DFT results

We ran HISS+SOC on the (11-20) facet of SrIn₂SnO₆ (strontium indium tin oxide) [No. 148] (8.3 Å slab) and found that its valence band maximum below the vacuum level is 7.92 eV.